Relaxed structures from a DFT study of a regular Si-O bond near the interface of amorphous La2O3 on amorphous SiO2

They can include metastable forms and reference structures, such as a clean host or a free molecule. Learned potentials proposed many of the starting structures, and made any amorphous part.

A reaction's end (FHLa36O124Si35), relaxed in r2SCAN:
197
Lattice="11 0 0 0 11 0 0 0 26.0342" pbc="T T T"
La 4.908 10.431 0.035
Si 1.368 3.846 0.11
O 0.962 8.134 0.197
O 5.679 8.071 0.271
La 1.332 0.785 0.439
O 7.42 10.765 0.551
O 9.973 0.399 0.836
La 8.717 2.947 0.811
O 0.13 3.216 0.943
O 2.75 3.318 0.859
La 10.327 6.441 0.896
O 3.011 10.337 1.055
La 2.801 7.079 1.37
O 6.088 3.295 1.562
O 8.795 4.97 2.213
O 5.38 10.607 2.417
La 7.24 9.014 2.496
O 0.901 6.14 2.589
O 9.525 8.338 2.583
La 6.472 5.345 2.803
O 1.279 0.85 2.885
O 8.566 2.019 2.892
O 4.112 5.769 2.91
La 10.05 0.031 3.304
La 2.717 3.881 3.317
O 2.68 8.307 3.407
La 6.307 1.573 3.46
La 3.134 10.614 3.465
O 4.002 2.226 4.128
O 6.387 7.512 4.052
La 9.626 3.917 4.233
La 0.19 7.588 4.24
O 7.883 10.281 4.389
O 6.93 4.052 4.561
O 0.992 3.682 4.87
O 10.143 1.667 5.04
La 3.997 7.18 4.968
O 0.284 9.845 4.972
O 3.555 4.958 5.592
O 9.982 5.815 5.632
O 6.254 1.427 5.809
La 1.257 1.538 5.787
O 3.007 10.674 5.934
O 1.798 7.384 6.149
La 7.393 8.553 6.11
La 5.288 3.515 6.211
La 8.451 1.02 6.449
La 1.422 5.13 6.787
O 5.223 8.2 6.865
La 1.308 9.485 7.093
O 8.691 3.111 7.563
O 7.367 10.338 7.641
La 4.845 10.64 7.643
O 1.436 2.786 7.743
O 10.534 0.179 7.752
La 8.765 5.615 7.765
O 8.82 7.937 7.87
O 6.244 4.991 8.064
O 4.931 2.071 8.294
O 10.87 5.256 8.604
O 2.764 10.25 8.674
O 2.896 5.375 8.848
La 4.798 6.837 9.023
La 10.489 2.832 9.232
La 9.258 9.872 9.186
La 6.948 2.965 9.252
La 3.07 2.883 9.446
O 5.188 9.2 9.743
O 8.739 1.372 10.043
O 8.526 4.489 10.126
La 1.177 6.127 10.414
O 0.206 8.787 10.555
O 1.087 3.734 10.725
La 2.719 9.883 10.886
O 3.17 7.373 10.989
O 2.5 1.292 11.095
O 6.104 6.671 11.145
O 6.331 2.329 11.538
O 8.449 9.864 11.483
O 4.01 3.788 11.637
La 6.293 8.939 11.626
La 7.981 5.424 12.085
La 8.366 1.205 12.236
O 4.754 10.542 12.448
Si 5.28 3.146 12.457
O 10.43 6.372 12.517
La 1.864 2.762 12.66
La 10.281 8.869 12.67
O 10.712 1.709 12.769
La 4.169 6.063 12.759
O 1.798 5.394 12.905
O 5.991 4.439 13.094
O 1.561 9.841 13.134
O 8.656 3.494 13.306
O 4.554 2.049 13.495
O 8.079 7.636 13.462
Si 0.441 5.811 13.652
Si 4.739 0.438 13.766
O 9.681 10.768 14.076
O 5.668 7.879 14.184
Si 10.593 1.063 14.266
O 10.84 4.527 14.444
O 6.194 0.273 14.545
Si 1.963 10.493 14.54
Si 9.467 3.643 14.676
O 0.672 7.06 14.743
F 3.123 7.813 14.673
O 3.521 10.932 14.719
O 1.136 0.878 14.791
Si 7.236 7.814 14.802
H 4.959 8.082 14.809
O 3.872 5.262 14.884
O 9.929 2.195 15.237
Si 1.789 7.855 15.597
O 7.5 9.212 15.564
O 1.513 9.434 15.71
O 8.579 4.353 15.815
O 7.345 6.641 15.89
Si 6.801 10.623 15.918
Si 4.427 5.001 16.326
O 5.957 4.427 16.378
Si 7.389 5.157 16.539
O 7.88 0.594 16.608
O 5.578 10.367 16.942
O 3.372 4.032 17.094
O 2.113 7.277 17.053
O 4.542 6.373 17.244
O 1.034 2.803 17.705
Si 8.338 1.202 18.029
Si 3.447 7.263 18.01
O 7.805 5.247 18.116
O 9.945 1.311 18.151
Si 2.493 3.303 18.197
O 4.023 8.75 18.217
O 7.674 2.656 18.257
Si 5.247 9.772 18.408
O 3.359 2.017 18.64
Si 10.854 2.501 18.776
O 9.904 3.801 19.01
Si 8.29 3.974 18.985
O 6.58 9.046 19.029
O 7.827 0.29 19.249
O 2.095 4.285 19.434
O 4.819 10.97 19.407
O 3.071 6.701 19.462
Si 3.764 1.086 19.882
Si 7.654 9.86 19.948
O 0.493 2.076 20.208
O 9.119 9.191 20.16
Si 2.679 5.441 20.385
O 2.457 0.323 20.452
O 7.733 4.078 20.492
O 4.4 2.074 21.011
O 4.003 4.786 21.05
O 0.449 8.229 21.074
Si 1.124 0.926 21.161
Si 10.298 9.348 21.285
O 10.988 10.798 21.275
O 6.945 10.085 21.375
O 1.636 5.954 21.524
Si 4.437 3.458 21.85
Si 7.502 3.793 22.05
Si 1.466 7.476 22.095
O 3.001 8.061 22.104
O 5.92 3.724 22.398
O 8.126 2.37 22.534
O 1.628 1.522 22.576
O 9.58 9.182 22.709
O 8.111 5.016 22.89
Si 6.384 10.068 22.857
O 4.827 9.676 23.019
O 3.499 3.318 23.169
Si 3.954 8.348 23.367
O 6.448 0.535 23.531
O 0.933 7.725 23.602
Si 2.479 2.175 23.789
O 4.989 7.182 23.782
O 7.216 9.013 23.757
Si 7.613 1.627 23.894
Si 8.784 8.64 23.973
O 8.986 7.072 24.197
Si 8.285 5.616 24.375
O 8.851 0.822 24.574
O 1.384 2.951 24.718
O 3.088 8.661 24.716
O 0.988 10.299 24.66
O 3.412 1.315 24.797
Si 1.382 8.781 24.825
O 7.008 2.652 24.954
O 6.835 5.872 25.102
Si 5.499 6.805 25.306
O 9.212 4.809 25.366
O 9.255 9.299 25.365
La 4.881 3.499 25.716
Si 8.864 10.799 25.88
O 1.349 5.423 25.969
O 4.451 5.778 25.968

A reaction's end (FHLa36O124Si35), relaxed in r2SCAN:
197
Lattice="11 0 0 0 11 0 0 0 26.0342" pbc="T T T"
Si 1.364 3.855 0.084
La 4.898 10.43 0.054
O 0.961 8.146 0.243
O 5.709 8.079 0.261
La 1.322 0.805 0.435
O 7.406 10.782 0.576
O 9.969 0.387 0.826
La 8.703 2.955 0.788
O 0.116 3.22 0.898
O 2.732 3.322 0.854
La 10.316 6.441 0.898
O 3.001 10.381 1.068
La 2.797 7.036 1.379
O 6.102 3.269 1.555
O 8.777 4.965 2.201
O 5.366 10.574 2.431
La 7.231 8.984 2.482
O 0.889 6.109 2.592
O 9.512 8.307 2.573
La 6.457 5.314 2.808
O 1.274 0.888 2.896
O 8.582 2.022 2.865
O 4.092 5.726 2.923
La 10.04 0.034 3.301
La 2.693 3.829 3.328
O 2.686 8.29 3.4
La 6.327 1.53 3.458
La 3.107 10.614 3.481
O 6.375 7.488 4.048
O 4.044 2.217 4.103
La 9.611 3.9 4.222
La 0.179 7.574 4.227
O 7.874 10.278 4.365
O 6.951 4.031 4.569
O 0.972 3.643 4.889
O 0.3 9.837 4.939
La 3.983 7.145 4.962
O 10.093 1.647 5.056
O 3.534 4.922 5.602
O 9.983 5.795 5.633
O 6.248 1.399 5.814
La 1.198 1.512 5.842
O 2.972 10.708 5.963
O 1.785 7.359 6.123
La 7.372 8.562 6.095
La 5.282 3.484 6.197
La 8.434 1.016 6.498
La 1.39 5.118 6.784
O 5.201 8.205 6.855
La 1.284 9.444 7.087
O 8.674 3.106 7.599
O 10.512 0.106 7.738
O 7.333 10.318 7.654
La 4.825 10.626 7.667
O 1.379 2.787 7.785
La 8.741 5.607 7.751
O 8.797 7.925 7.841
O 6.23 4.986 8.051
O 4.907 2.07 8.302
O 10.847 5.277 8.615
O 2.754 10.108 8.679
O 2.87 5.401 8.844
La 4.786 6.854 8.993
La 9.226 9.829 9.204
La 10.456 2.87 9.304
La 6.922 2.979 9.273
La 3.057 2.951 9.436
O 5.179 9.185 9.788
O 8.713 1.36 10.055
O 8.526 4.489 10.148
La 1.12 6.175 10.41
O 0.138 8.695 10.552
O 1.068 3.787 10.771
La 2.739 9.894 10.901
O 2.466 1.3 11.028
O 3.151 7.378 11.007
O 6.078 6.61 11.088
O 8.416 9.829 11.508
O 6.339 2.377 11.57
O 4.006 3.796 11.618
La 6.273 8.886 11.697
La 7.95 5.402 12.119
La 8.331 1.166 12.248
O 4.764 10.578 12.437
Si 5.253 3.162 12.471
O 10.567 6.325 12.528
La 1.842 2.723 12.646
La 4.179 6.123 12.674
La 10.253 8.822 12.706
O 10.687 1.694 12.781
O 1.919 5.306 13.12
O 1.524 9.872 13.126
O 5.919 4.447 13.173
O 8.634 3.474 13.303
O 4.505 2.064 13.49
O 8.209 7.532 13.492
Si 0.501 5.762 13.724
Si 4.723 0.453 13.77
O 5.683 7.662 13.995
O 9.653 10.745 14.076
Si 10.562 1.039 14.276
O 10.841 4.468 14.455
F 3.035 7.845 14.483
Si 1.942 10.49 14.543
O 6.176 0.331 14.555
Si 9.452 3.618 14.669
Si 7.14 7.733 14.691
O 3.491 10.958 14.706
O 1.096 0.861 14.823
O 0.672 6.994 14.845
H 4.83 6.58 15.08
O 9.872 2.163 15.244
O 4.242 5.794 15.229
O 7.411 9.17 15.419
Si 1.846 7.844 15.567
O 1.525 9.414 15.714
O 8.576 4.371 15.788
O 7.252 6.629 15.895
Si 6.783 10.572 15.877
O 7.888 0.489 16.623
O 6.012 4.388 16.579
Si 4.551 5.055 16.638
Si 7.442 5.181 16.574
O 3.317 4.045 16.899
O 5.56 10.333 16.908
O 2.312 7.266 16.99
O 1.077 2.759 17.658
O 4.58 6.205 17.787
Si 8.373 1.18 17.997
O 9.987 1.274 18.116
Si 2.504 3.353 18.116
O 7.925 5.275 18.128
O 7.75 2.664 18.178
Si 3.445 7.295 18.168
O 4.069 8.76 18.319
Si 5.283 9.806 18.403
O 3.453 2.154 18.618
Si 10.897 2.463 18.736
O 9.974 3.777 18.974
Si 8.364 3.957 18.957
O 6.626 9.105 19.023
O 4.877 0.058 19.346
O 7.869 0.355 19.284
O 2.093 4.404 19.287
O 2.83 6.862 19.584
Si 3.825 1.166 19.836
Si 7.673 9.92 19.968
O 0.542 2.081 20.177
O 9.126 9.235 20.194
O 2.519 0.38 20.375
Si 2.574 5.483 20.39
O 7.796 4.024 20.46
O 4.438 2.127 20.996
O 3.912 4.813 21.015
Si 1.187 0.933 21.124
O 0.402 8.196 21.131
O 0.075 10.786 21.244
Si 10.311 9.375 21.312
O 6.925 10.14 21.377
O 1.54 5.896 21.581
Si 4.434 3.519 21.824
Si 7.511 3.783 22.017
O 2.951 7.998 22.149
Si 1.409 7.432 22.151
O 5.921 3.84 22.322
O 1.687 1.524 22.543
O 8.05 2.326 22.509
O 9.588 9.287 22.742
O 8.17 4.973 22.866
Si 6.352 10.056 22.852
O 4.798 9.639 22.988
O 3.534 3.337 23.165
Si 3.925 8.323 23.385
O 6.399 0.503 23.575
O 0.897 7.709 23.659
O 7.2 8.986 23.719
Si 2.508 2.191 23.772
O 4.962 7.161 23.799
Si 7.569 1.608 23.891
Si 8.774 8.653 23.955
O 9.005 7.08 24.107
Si 8.313 5.625 24.333
O 8.815 0.816 24.576
O 1.401 2.969 24.686
O 3.076 8.658 24.74
O 0.976 10.295 24.677
O 3.423 1.329 24.792
O 6.983 2.663 24.931
Si 1.369 8.779 24.862
O 6.863 5.892 25.052
Si 5.525 6.804 25.307
O 9.226 4.836 25.352
O 9.201 9.282 25.377
La 4.871 3.487 25.73
Si 8.843 10.796 25.886
O 1.355 5.433 25.954
O 4.507 5.772 26.01

A reaction's end (FHLa36O124Si35), relaxed in HSE06:
197
Lattice="11 0 0 0 11 0 0 0 26.0342" pbc="T T T"
Si 1.355 3.884 0.071
La 4.923 10.446 0.07
O 5.682 8.108 0.28
O 0.969 8.195 0.32
La 1.329 0.862 0.475
O 7.42 10.785 0.591
O 9.978 0.418 0.835
La 8.729 3.008 0.788
O 2.719 3.344 0.839
O 0.116 3.236 0.882
La 10.327 6.483 0.928
O 3.036 10.487 1.067
La 2.808 7.034 1.387
O 6.067 3.308 1.556
O 8.802 4.949 2.207
O 5.396 10.591 2.42
La 7.22 8.996 2.523
O 0.904 6.155 2.595
O 9.48 8.252 2.56
O 8.562 2.021 2.841
La 6.474 5.346 2.796
O 1.235 0.814 2.932
O 4.114 5.736 2.897
La 10.02 0.004 3.282
La 2.739 3.857 3.309
La 6.296 1.601 3.384
O 2.787 8.304 3.361
La 3.171 10.602 3.436
O 3.965 2.145 4.044
O 6.364 7.483 4.041
La 9.592 3.859 4.22
La 0.098 7.506 4.258
O 7.898 10.201 4.411
O 6.908 4.059 4.527
O 0.974 3.636 4.799
La 3.975 7.136 4.94
O 10.09 1.615 5.026
O 0.189 9.767 4.955
O 3.562 4.89 5.527
La 1.255 1.471 5.641
O 9.94 5.764 5.586
O 6.298 1.468 5.682
O 2.958 10.606 5.892
O 1.763 7.309 6.103
La 7.356 8.473 6.117
La 5.316 3.492 6.201
La 8.38 0.937 6.404
La 1.458 5.021 6.732
O 5.182 8.125 6.857
La 1.26 9.42 7.009
O 1.526 2.635 7.613
O 8.684 3.022 7.58
O 7.316 10.253 7.607
La 4.781 10.501 7.683
O 10.499 0.235 7.807
La 8.791 5.55 7.767
O 8.842 7.875 7.815
O 6.238 4.941 7.977
O 5.041 1.985 8.27
O 10.887 5.032 8.519
O 2.684 10.12 8.586
O 2.908 5.118 8.705
La 10.546 2.526 9.017
La 4.721 6.679 8.968
La 9.255 9.797 9.153
La 3.128 2.74 9.338
La 6.991 2.978 9.267
O 5.027 9.133 9.72
O 8.724 1.383 10.083
O 8.433 4.704 10.083
La 1.076 5.755 10.378
O 0.147 8.808 10.449
O 1.112 3.446 10.628
O 2.952 7.048 10.72
La 2.563 9.626 10.761
O 2.711 1.075 11.006
O 5.931 6.616 11.114
O 8.458 9.79 11.377
O 4.04 3.845 11.498
La 6.257 8.933 11.549
O 6.55 2.82 11.608
La 7.871 5.312 12.101
La 8.315 1.122 12.258
Si 5.287 3.382 12.435
O 5.897 0.075 12.538
La 1.994 2.492 12.536
La 4.05 6.241 12.6
O 10.59 6.307 12.598
F 4.064 8.69 12.562
La 10.229 8.784 12.579
O 10.907 1.543 12.865
O 1.444 9.67 12.994
O 1.852 5.081 13.063
O 5.767 4.69 13.242
O 8.729 3.396 13.292
O 4.638 2.248 13.449
O 8.065 7.597 13.368
Si 5.022 0.682 13.723
Si 0.521 5.67 13.762
O 3.563 0.03 14.049
O 9.622 10.684 14.021
Si 10.667 0.861 14.316
O 5.692 7.667 14.273
Si 2.158 10.234 14.301
O 10.725 4.554 14.636
Si 9.45 3.529 14.712
Si 7.279 7.819 14.736
O 0.967 6.876 14.839
H 5.044 8.172 14.77
O 1.122 0.348 14.949
O 6.031 0.635 15.008
O 10.009 2.081 15.237
O 2.543 8.965 15.269
O 7.384 9.31 15.346
O 3.518 6.426 15.397
O 8.337 4.163 15.748
Si 2.216 7.441 15.689
O 7.641 6.72 15.866
Si 6.731 10.615 16.034
O 5.744 4.95 16.214
Si 7.351 5.234 16.445
Si 4.283 5.521 16.576
O 7.883 0.384 16.846
O 3.211 4.367 16.966
O 5.523 10.114 16.984
O 2.081 7.469 17.307
O 1.036 2.941 17.731
O 4.471 6.546 17.815
O 7.678 5.208 18.042
Si 8.371 1.192 18.141
O 9.975 1.381 18.172
Si 2.463 3.564 18.159
O 7.652 2.633 18.251
Si 3.301 7.515 18.393
Si 5.222 9.883 18.543
O 3.467 2.375 18.573
O 3.906 8.973 18.639
Si 10.842 2.606 18.782
Si 8.227 3.984 18.945
O 9.848 3.88 18.953
O 6.56 9.191 19.174
O 4.907 0.281 19.289
O 2.055 4.523 19.405
O 7.943 0.403 19.468
Si 3.816 1.356 19.776
O 2.804 6.962 19.796
Si 7.66 9.961 20.088
O 0.456 2.216 20.235
O 2.492 0.574 20.27
O 9.093 9.228 20.274
O 7.707 4.09 20.465
Si 2.54 5.563 20.537
O 4.423 2.263 20.972
Si 1.165 1.032 21.093
O 3.901 4.92 21.115
O 0.38 8.239 21.212
O 0.101 10.831 21.172
Si 10.312 9.44 21.345
O 6.899 10.205 21.476
O 1.508 5.947 21.733
Si 4.425 3.602 21.87
Si 7.488 3.833 22.036
O 2.908 8.087 22.236
Si 1.377 7.498 22.253
O 5.908 3.899 22.386
O 1.69 1.549 22.531
O 8.015 2.37 22.524
O 9.597 9.434 22.781
O 8.185 5.008 22.868
Si 6.337 10.111 22.946
O 4.786 9.695 23.096
O 3.517 3.372 23.188
Si 3.904 8.375 23.456
O 6.383 0.56 23.658
Si 2.491 2.216 23.776
O 4.942 7.205 23.82
O 0.866 7.784 23.75
O 7.21 9.042 23.776
Si 7.566 1.665 23.925
O 9.029 7.146 24.021
Si 8.795 8.721 23.96
Si 8.338 5.703 24.315
O 8.809 0.866 24.603
O 1.379 2.998 24.675
O 0.996 10.351 24.749
O 3.412 1.374 24.795
O 3.07 8.685 24.82
Si 1.369 8.838 24.947
O 7.002 2.73 24.961
O 6.901 6.002 25.034
Si 5.534 6.843 25.314
O 9.233 4.929 25.359
O 9.227 9.319 25.389
La 4.858 3.504 25.73
Si 8.85 10.829 25.902
O 1.352 5.46 25.962
O 4.546 5.777 26.001

A reaction's end (FHLa36O124Si35), relaxed in HSE06:
197
Lattice="11 0 0 0 11 0 0 0 26.0342" pbc="T T T"
Si 1.358 3.841 0.083
La 4.895 10.425 0.086
O 0.999 8.123 0.231
O 5.66 8.094 0.262
La 1.312 0.813 0.439
O 7.406 10.751 0.599
La 8.7 2.974 0.803
O 0.103 3.171 0.849
O 9.97 0.355 0.862
O 2.714 3.316 0.877
La 10.32 6.456 0.908
O 2.999 10.425 1.083
La 2.798 7.006 1.391
O 6.107 3.289 1.576
O 8.8 4.936 2.228
O 9.477 8.226 2.544
La 7.231 8.991 2.516
O 5.362 10.595 2.45
O 0.9 6.144 2.592
La 6.478 5.32 2.826
O 1.273 0.891 2.912
O 8.58 2.028 2.876
O 4.103 5.699 2.93
La 10.052 0.052 3.319
La 2.708 3.829 3.351
O 2.762 8.287 3.382
La 6.325 1.541 3.451
La 3.09 10.595 3.47
O 4.082 2.263 4.122
O 6.356 7.488 4.056
La 9.578 3.878 4.248
La 0.13 7.547 4.223
O 7.898 10.236 4.376
O 6.963 4.083 4.59
O 0.962 3.648 4.887
O 0.333 9.793 4.864
La 3.969 7.115 4.952
O 10.09 1.632 5.078
O 3.514 4.905 5.609
O 9.97 5.785 5.64
O 6.313 1.442 5.778
La 1.201 1.543 5.832
O 2.955 10.765 5.967
O 1.753 7.34 6.088
La 7.299 8.565 6.11
La 5.285 3.481 6.178
La 8.441 0.991 6.527
La 1.371 5.125 6.777
O 5.137 8.209 6.864
La 1.301 9.443 7.025
O 8.665 3.093 7.6
O 7.276 10.316 7.648
La 8.72 5.588 7.734
La 4.79 10.619 7.686
O 10.476 10.933 7.68
O 1.339 2.782 7.791
O 8.657 7.874 7.854
O 6.217 4.966 8.055
O 4.888 2.068 8.277
O 10.83 5.291 8.61
O 2.744 10.05 8.671
O 2.859 5.421 8.827
La 4.767 6.854 9.007
La 6.911 2.972 9.245
La 9.201 9.751 9.18
La 10.435 2.936 9.327
La 3.044 2.972 9.403
O 5.14 9.199 9.823
O 8.729 1.369 10.018
O 8.512 4.478 10.141
La 1.111 6.193 10.399
O 0.023 8.597 10.514
O 1.086 3.8 10.752
La 2.825 9.905 10.884
O 2.504 1.303 10.986
O 3.143 7.359 11.01
O 6.064 6.614 11.087
O 6.344 2.365 11.536
O 8.395 9.828 11.48
O 4.011 3.785 11.591
La 6.288 8.868 11.705
La 7.935 5.391 12.102
La 8.351 1.169 12.188
Si 5.258 3.147 12.436
O 4.807 10.567 12.441
O 10.603 6.326 12.529
La 1.86 2.713 12.6
O 10.693 1.728 12.725
La 4.176 6.101 12.668
La 10.242 8.804 12.663
O 5.921 4.435 13.127
O 1.934 5.273 13.139
O 1.534 9.852 13.07
O 8.634 3.486 13.284
O 4.519 2.055 13.462
O 8.213 7.529 13.467
Si 0.519 5.751 13.73
Si 4.736 0.45 13.766
O 5.704 7.627 13.989
O 9.667 10.761 13.985
Si 10.57 1.052 14.206
O 10.827 4.478 14.459
F 3.049 7.846 14.5
Si 1.937 10.479 14.485
O 6.162 0.337 14.583
Si 9.45 3.614 14.65
O 1.103 0.86 14.74
Si 7.16 7.721 14.68
O 3.482 10.951 14.665
O 0.695 6.977 14.852
H 4.854 6.562 15.062
O 9.882 2.152 15.194
O 4.266 5.781 15.217
O 7.414 9.17 15.392
Si 1.847 7.855 15.564
O 1.504 9.422 15.664
O 8.568 4.333 15.785
O 7.306 6.623 15.884
Si 6.789 10.565 15.882
O 7.895 0.484 16.622
O 6.026 4.413 16.601
Si 4.563 5.072 16.642
Si 7.468 5.178 16.578
O 3.336 4.062 16.915
O 5.584 10.301 16.922
O 2.312 7.314 16.999
O 1.103 2.751 17.662
O 4.583 6.241 17.765
Si 8.392 1.179 17.991
O 10.005 1.278 18.101
Si 2.523 3.356 18.122
O 7.962 5.268 18.128
O 7.774 2.66 18.195
Si 3.446 7.316 18.172
O 4.074 8.772 18.356
Si 5.299 9.803 18.424
O 3.478 2.159 18.613
Si 10.919 2.456 18.733
O 10.004 3.771 18.967
Si 8.397 3.953 18.964
O 6.635 9.101 19.051
O 4.901 0.07 19.345
O 7.897 0.341 19.268
O 2.104 4.395 19.298
O 2.834 6.852 19.576
Si 3.848 1.177 19.831
Si 7.697 9.921 19.971
O 0.552 2.068 20.175
O 9.149 9.236 20.192
O 2.545 0.394 20.373
Si 2.582 5.482 20.392
O 7.856 4.025 20.475
O 4.46 2.139 20.985
O 3.916 4.815 21.02
Si 1.212 0.934 21.125
O 0.415 8.193 21.126
O 0.11 10.779 21.244
Si 10.333 9.377 21.308
O 6.964 10.169 21.379
O 1.556 5.905 21.583
Si 4.457 3.525 21.818
Si 7.537 3.797 22.027
Si 1.428 7.441 22.145
O 2.964 8.014 22.133
O 5.945 3.857 22.289
O 1.714 1.525 22.543
O 8.06 2.348 22.552
O 9.607 9.298 22.734
Si 6.378 10.061 22.846
O 8.175 4.991 22.884
O 4.825 9.645 22.955
O 3.575 3.325 23.165
Si 3.937 8.348 23.366
O 6.428 0.495 23.589
O 0.926 7.728 23.651
O 7.218 8.976 23.695
Si 2.536 2.193 23.772
O 4.95 7.176 23.796
Si 7.564 1.624 23.924
Si 8.792 8.663 23.943
O 9.037 7.094 24.103
Si 8.315 5.658 24.342
O 8.81 0.86 24.639
O 1.434 2.984 24.674
O 3.093 8.709 24.714
O 0.975 10.298 24.709
O 3.436 1.341 24.807
Si 1.391 8.788 24.862
O 6.948 2.665 24.957
O 6.873 5.959 25.052
Si 5.51 6.823 25.302
O 9.198 4.868 25.384
O 9.204 9.302 25.36
La 4.853 3.486 25.774
Si 8.839 10.796 25.912
O 1.339 5.417 25.984
O 4.51 5.768 25.994
